According to r2SCAN with HSE06's shift, a-Ge–As–S (29 at.% Ge, 34 at.% As and 37 at.% S) (remark: a learned potential made the glass; this method failed a lab check: Tauc gap, between like materials) has a calculated optical gap E_opt from Tauc extrapolation of 1.396 eV. At the r2SCAN with HSE06's shift level, a-Ge–Si–Te–S (30 at.% Ge, 17 at.% Si, 23 at.% Te and 30 at.% S) (remark: a learned potential made the glass; this method failed a lab check: Tauc gap, between like materials) shows a calculated optical gap E_opt from Tauc extrapolation of 0.941 eV. According to r2SCAN with HSE06's shift, amorphous Hf70Ta16Si14 oxide (remark: a learned potential made the glass) has a calculated optical gap E_opt from Tauc extrapolation of 5.086 eV and a n at 633 nm of 2.016. At the r2SCAN with HSE06's shift level, amorphous tantalum tellurium oxide (Te/(Ta+Te) = 0.49) (remark: a learned potential made the glass) shows a calculated optical gap E_opt from Tauc extrapolation of 3.906 eV and a n at 633 nm of 2.148. At the r2SCAN with HSE06's shift level, amorphous tin silicon indium oxide (Si/(Sn+Si+In) = 0.19, In/(Sn+Si+In) = 0.09) (remark: a learned potential made the glass) shows a calculated optical gap E_opt from Tauc extrapolation of 2.559 eV and a n at 633 nm of 1.974. At the r2SCAN with HSE06's shift level, amorphous aluminum titanium oxide (Ti/(Al+Ti) = 0.49) (remark: a learned potential made the glass) shows a calculated optical gap E_opt from Tauc extrapolation of 4.143 eV and a n at 633 nm of 2.072. At the r2SCAN with HSE06's shift level, amorphous zirconium tantalum magnesium yttrium oxide (Ta/(Zr+Ta+Mg+Y) = 0.28, Mg/(Zr+Ta+Mg+Y) = 0.15, Y/(Zr+Ta+Mg+Y) = 0.13) (remark: a learned potential made the glass) shows a calculated optical gap E_opt from Tauc extrapolation of 4.913 eV and a n at 633 nm of 2.101. At the r2SCAN with HSE06's shift level, a-SiBZrON (32 at.% Si, 3 at.% B, 2.6 at.% Zr, 39.3 at.% O and 23.1 at.% N) (remark: a learned potential made the glass) shows a calculated optical gap E_opt from Tauc extrapolation of 3.754 eV and a n at 633 nm of 1.719. According to r2SCAN with HSE06's shift, a-Ge–Te–Se (42 at.% Ge, 19 at.% Te and 39 at.% Se) (remark: a learned potential made the glass; this method failed a lab check: Tauc gap, between like materials) has a calculated optical gap E_opt from Tauc extrapolation of 0.799 eV. At the r2SCAN with HSE06's shift level, a-Ge–As–Te–Se (26 at.% Ge, 5 at.% As, 44 at.% Te and 25 at.% Se) (remark: a learned potential made the glass; this method failed a lab check: Tauc gap, between like materials) shows a calculated optical gap E_opt from Tauc extrapolation of 0.819 eV. At the r2SCAN with HSE06's shift level, amorphous aluminum zinc tellurium oxide (Al/(Al+Zn+Te) = 0.25, Zn/(Al+Zn+Te) = 0.09) (remark: a learned potential made the glass) shows a calculated optical gap E_opt from Tauc extrapolation of 3.722 eV and a n at 633 nm of 2.032. According to r2SCAN with HSE06's shift, a-Ga–Ge–As–Se (23 at.% Ga, 21 at.% Ge, 23 at.% As and 33 at.% Se) (remark: a learned potential made the glass; this method failed a lab check: Tauc gap, between like materials) has a calculated optical gap E_opt from Tauc extrapolation of 0.994 eV. At the r2SCAN with HSE06's shift level, amorphous Ta70Al13Si9Sc8 oxide (remark: a learned potential made the glass) shows a calculated optical gap E_opt from Tauc extrapolation of 4.789 eV and a n at 633 nm of 1.984. At the r2SCAN with HSE06's shift level, a-Ge–Sb–Te (45 at.% Ge, 25 at.% Sb and 30 at.% Te) (remark: a learned potential made the glass; this method failed a lab check: Tauc gap, between like materials) shows a calculated optical gap E_opt from Tauc extrapolation of 0.300 eV. At the r2SCAN with HSE06's shift level, amorphous silicon aluminum yttrium oxide (Al/(Si+Al+Y) = 0.32, Y/(Si+Al+Y) = 0.3) (remark: a learned potential made the glass) shows a calculated optical gap E_opt from Tauc extrapolation of 6.210 eV and a n at 633 nm of 1.708. At the r2SCAN with HSE06's shift level, a-LaHfAlMgON (20.2 at.% La, 10.5 at.% Hf, 7.2 at.% Al, 4.2 at.% Mg, 41.1 at.% O and 16.8 at.% N) (remark: a learned potential made the glass) shows a calculated optical gap E_opt from Tauc extrapolation of 3.602 eV and a n at 633 nm of 2.187. At the r2SCAN with HSE06's shift level, a-Sb–Te–S (47 at.% Sb, 16 at.% Te and 37 at.% S) (remark: a learned potential made the glass; this method failed a lab check: Tauc gap, between like materials) shows a calculated optical gap E_opt from Tauc extrapolation of 1.002 eV. According to r2SCAN with HSE06's shift, amorphous Ti77Nb16Ta7 oxide (remark: a learned potential made the glass) has a calculated optical gap E_opt from Tauc extrapolation of 4.074 eV and a n at 633 nm of 2.350. According to r2SCAN with HSE06's shift, amorphous aluminum titanium scandium oxide (Ti/(Al+Ti+Sc) = 0.4, Sc/(Al+Ti+Sc) = 0.08) (remark: a learned potential made the glass) has a calculated optical gap E_opt from Tauc extrapolation of 4.218 eV and a n at 633 nm of 2.033. At the r2SCAN with HSE06's shift level, amorphous titanium tungsten niobium lanthanum oxide (W/(Ti+W+Nb+La) = 0.27, Nb/(Ti+W+Nb+La) = 0.24, La/(Ti+W+Nb+La) = 0.2) (remark: a learned potential made the glass) shows a calculated optical gap E_opt from Tauc extrapolation of 4.198 eV and a n at 633 nm of 2.103. At the r2SCAN with HSE06's shift level, amorphous zirconium yttrium magnesium niobium oxide (Y/(Zr+Y+Mg+Nb) = 0.26, Mg/(Zr+Y+Mg+Nb) = 0.11, Nb/(Zr+Y+Mg+Nb) = 0.09) (remark: a learned potential made the glass) shows a calculated optical gap E_opt from Tauc extrapolation of 4.729 eV and a n at 633 nm of 2.126. At the r2SCAN with HSE06's shift level, amorphous Sn61Al23Ge16 oxide (remark: a learned potential made the glass) shows a calculated optical gap E_opt from Tauc extrapolation of 2.665 eV and a n at 633 nm of 1.978. According to r2SCAN with HSE06's shift, amorphous zirconium hafnium aluminum oxide (Hf/(Zr+Hf+Al) = 0.1, Al/(Zr+Hf+Al) = 0.07) (remark: a learned potential made the glass) has a calculated optical gap E_opt from Tauc extrapolation of 5.086 eV and a n at 633 nm of 2.157. According to r2SCAN with HSE06's shift, amorphous Al74Si26 oxide (remark: a learned potential made the glass) has a calculated optical gap E_opt from Tauc extrapolation of 5.859 eV and a n at 633 nm of 1.617.